compound  symmetry  theory  remark  result
TaPdNi2Ge2  P4mm, #99  SevenNet-0 (machine-learned potential)  -  bulk modulus 185 GPa
SrMgAuSi2  I-4m2, #119  r²SCAN  -  lattice constant a 4.337 Å; lattice constant c 10.87 Å; density 5.928 g/cm³; mean distance to the nearest neighbour 2.665 Å
Cs2MoOBr5  I4mm  mTASK  doubtful  electron effective mass 2.94 m_e
RbCN  Pmmn, #59  vdW-DF-cx  -  shear modulus (Hill average) 5.01 GPa; Young's modulus (Hill average) 13.69 GPa; Poisson's ratio (Hill average) 0.365; longitudinal speed of sound in a polycrystal 3.141 km/s; transverse speed of sound in a polycrystal 1.448 km/s